Simulation summary

Calculations on ZnCdMg$_2$Te$_4$ (space group Cm) (-1.5% strain along [001], no Poisson relaxation) with TPSSh yield a theoretical smallest valence-to-conduction band gap at the same k-point of 2.245 eV. With HSE06+D3(BJ), we obtain for C$_2$H$_9$N$_4$O$_4$As (space group Cc) (pressurized to 1 GPa) a theoretical smallest valence-to-conduction band gap at the same k-point of 6.433 eV. Calculations on Na$_2$BeGeO$_4$ (space group I$\bar{4}$) with DFT-LDA yield a theoretical smallest valence-to-conduction band gap at the same k-point of 3.956 eV. With hybrid DFT (HSE06), we obtain for ZnMg$_2$Se$_2$Te (space group Cmc2$_1$) a theoretical smallest valence-to-conduction band gap at the same k-point of 3.070 eV and a direction-averaged hole mass m$_h$ (harmonic mean) of 0.489 mₑ.